Computed values

Zr₃Ni₃Zn [#63] by r²SCAN -> average volume per atom 16 Å³ per atom
CaAg₃Al₃ [#11] by r²SCAN -> electric field gradient Vzz at Ca 0.96 ×10²¹ V/m², EFG asymmetry (Ca) 0.89, magnitude of the Ca quadrupole coupling constant 0.945 MHz, highest zero-field quadrupole resonance frequency of the Ca nuclei 0.185 MHz
Sm₂(Se₂O₅)₂(SeO₃) [#14] by r2SCAN+rVV10 -> hole DOS mass mdh 4.1 m₀, NV (300 K) 2.1e+20 per cm³, VB1–VB2 splitting 0.00 eV
IrPt₂Zn₃ [#65], 193Ir Mössbauer spectrum by r²SCAN -> Ir isomer shift relative to Ir metal -1.37 mm/s
Ba2RhN [P4/mmm] by r2SCAN+rVV10 -> logarithmic volume derivative of the magnetic moment -3.12, inverse volume compressibility 49.1 GPa
Ca5Hg3 [I4/mcm] by r²SCAN -> density of states at the Fermi level 0.80 per eV per atom
NaCo3(HPO4)2(PO4) [C2/c] by r2SCAN+U -> elastic stiffness C44 38.5 GPa, elastic stiffness C55 54.9 GPa, elastic stiffness C66 43.5 GPa, elastic stiffness C15 5.3 GPa, elastic stiffness C25 2.0 GPa, elastic stiffness C35 -6.6 GPa
SrCaAl4O8 [Imm2] by r²SCAN -> shortest Al–O bond length 1.74 Å, shortest Ca–O bond length 2.39 Å, shortest Sr–O bond length 2.59 Å
NiICl [#12] by r2SCAN+U+rVV10 -> conduction-band effective mass along b 1.6 m₀, electron effective mass along [001] 4.5 m₀
Rb₂NiCrSe₄ [#70] by r2SCAN+rVV10 -> conduction-band effective mass along a 16 m₀, conduction-band effective mass along b 21 m₀, electron effective mass along [001] 30 m₀
SrIn6Sn5 [Immm] by r²SCAN -> mean atoms-in-molecules (AIM) charge on Sr 1.33 e, mean atoms-in-molecules (AIM) charge on In -0.04 e, mean atoms-in-molecules (AIM) charge on Sn -0.22 e
RhPt₂Ge₄ [#12] by r²SCAN -> real part ε1 of the complex permittivity for 633 nm light 2.2, ε″(633 nm) 22
Rb2NbCl4F2 [C2/m] by r2SCAN+rVV10 -> 2p orbital population per F atom (occupied states) 5.5, centroid of the occupied F 2p PDOS (E_VBM = 0) -6.02 eV
ScMgGe [P-62m] by r²SCAN -> interband ε2 at 0.5 eV 41, interband ε2 at 0.75 eV 26, interband ε2 at 1 eV 18, interband ε2 at 1.25 eV 12, interband ε2 at 1.5 eV 12, interband ε2 at 2 eV 21
Y2NiAuAl4 [Amm2] by r²SCAN -> volume-normalised absorption cross-section of a small spherical particle in water over 400–700 nm 14 μm²/μm³, volume-normalised absorption cross-section of a small spherical particle in water over 700–1350 nm 3.6 μm²/μm³
La₂Ni₃Cu [#69] by r²SCAN -> ΔHf -0.2 eV/atom
Cs₃Rb₂CuSb₂ [#166] by r2SCAN+rVV10 shifted to the HSE06 gap -> theoretical absorption edge offset above Eg 0.47 eV, direct absorption onset at α = 10 μm⁻¹ 2.20 eV, optical absorption coefficient for vertical transitions at a wavelength of 589 nm 3.3 per μm, ideal PCE at 0.5 μm absorber thickness (direct transitions only) 17.5 %
Pd3Pt2Zn [Cmmm] by r²SCAN -> ⟨ε2^inter⟩ (800–2500 nm) 61
Co₃FeS₄ [#215] by r2SCAN with spin–orbit coupling -> total spin magnetisation (μ₀M_spin) 0.24 T
AgSbTe [C2/m] by r2SCAN+rVV10 -> N(EF) with SOC 0.34 per eV per atom
CoFeGe2O6 [C2/c] by r2SCAN+U -> 4p orbital population per Ge atom (occupied states) 1.0, centroid of the occupied Ge 4p PDOS (E_VBM = 0) -6.52 eV, 2p orbital population per O atom (occupied states) 5.1, centroid of the occupied O 2p PDOS (E_VBM = 0) -4.89 eV
Eu3GdAl8 [R3m] by r²SCAN -> 4f orbital population per Gd atom (occupied states) 7.0, Gd 4f-band center vs. EF (occupied states) -5.35 eV, 3p orbital population per Al atom (occupied states) 2.1, Al 3p-band center vs. EF (occupied states) -2.85 eV
Zr₃Nb₂Ir₃ [#193] by r²SCAN -> density of states at the Fermi level 0.85 per eV per atom
MgCrAu₁₄ [#123] by r²SCAN -> magnitude of the spin contribution to the chromium magnetic moment in the presence of SOC 3.83 μB, total spin mag. moment incl. SO coupling 4.41 μB per formula unit